Simulation summary

Task: estimate the PBE result for Heusler VCo2Sn.
Answer: electronic DOS in a window of about ±0.2 eV centered on the Fermi energy 0.926 states/eV per atom, average electron speed at the Fermi level 1.645 10⁵ m/s, spin polarization near EF 89.14 % and largest local spin magnetic moment μ_spin 1.033 Bohr magnetons

Q: What does r2SCAN give for the (100) face of Ca2Au2Pb (P4/mbm, #127) (4.0-Å-thick slab) (remark: doubtful)?
A: The electronic DOS in a window of about ±0.2 eV centered on the Fermi energy is 0.503 states/eV per atom.

Task: estimate the PBEsol result for the (0001) face of C40 vanadium disilicide (P6_422, #181) (8.4-Å-thick slab).
Answer: electronic DOS in a window of about ±0.2 eV centered on the Fermi energy 0.673 states/eV per atom, spin polarization near EF -6.96 % and largest local spin magnetic moment μ_spin 0.826 Bohr magnetons

Task: estimate the AM05 result for the (100) face of WMoSi4 (C2/m, #12) (7.8-Å-thick slab).
Answer: electronic DOS in a window of about ±0.2 eV centered on the Fermi energy 0.555 states/eV per atom

Q: What does PBEsol give for a (110)-oriented film of tantalum (about 14 Å thick, with tungsten in place of the outermost tantalum)?
A: The electronic DOS in a window of about ±0.2 eV centered on the Fermi energy is 1.149 states/eV per atom.

Task: estimate the LDA result for Ti2MoAl (Fm-3m, #225).
Answer: electronic DOS in a window of about ±0.2 eV centered on the Fermi energy 0.686 states/eV per atom and average electron speed at the Fermi level 3.258 10⁵ m/s

Q: What does r2SCAN+D3(BJ) give for the (101) face of cupric oxide (P4_2/mmc, #131) (10.1-Å-thick slab)?
A: The electronic DOS in a window of about ±0.2 eV centered on the Fermi energy is 0.570 states/eV per atom.

Q: What does PW91 give for the (100) surface of WP2 (C2/m) (7.4 Å film)?
A: The electronic DOS in a window of about ±0.2 eV centered on the Fermi energy is 0.496 states/eV per atom.

Q: What does PBE give for the (001) face of WGeSi (Cmcm, #63) (11.6-Å-thick slab)?
A: The electronic DOS in a window of about ±0.2 eV centered on the Fermi energy is 0.626 states/eV per atom.

Task: estimate the AM05 result for the (110) face of palladium (Fm-3m, #225) (4.2-Å-thick slab) (remark: doubtful: the result may have an error that comes from the set-up or the analysis).
Answer: electronic DOS in a window of about ±0.2 eV centered on the Fermi energy 3.416 states/eV per atom

Task: estimate the LDA (VWN) result for a (110)-oriented film of IrCoAl2 (about 8 Å thick, with germanium in place of the outermost aluminum).
Answer: electronic DOS in a window of about ±0.2 eV centered on the Fermi energy 0.526 states/eV per atom

Task: estimate the PBEsol result for the (001) face of SrPtIn2 (Cmcm, #63) (8.0-Å-thick slab) (remark: doubtful).
Answer: electronic DOS in a window of about ±0.2 eV centered on the Fermi energy 0.792 states/eV per atom